{"formula": "amorphous InGaZnO4", "case": "Zn atom (neighbours O at 1.91, 1.98, 1.98 and 2.09 Å; nearest metal Zn at 2.98 Å; 2.79 Å from the defect) at interstitial H (charge +1; as a hydroxyl; nearest metals In at 2.4 Å, In at 2.7 Å, Zn at 2.8 Å, Ga at 2.8 Å and In at 2.9 Å)", "xc": "r2SCAN", "remark": "not checked against measurements; a learned potential made the glass; without the cell's charged background, about 0.2 eV higher per unit of positive charge; with the core hole its sign may differ", "initial-state Zn 1s core-level shift (CLS) from the mean Zn binding energy in the defect-free film [eV]": 0.09, "ΔE_B(Zn 1s, initial state) with respect to the same site in the defect-free cell [eV]": 0.51}